Computed values

formula  space group  system  theory  calculated bandgap [eV]
AuI  P42/ncm  sheet, 2 layers  HSEsol  2.38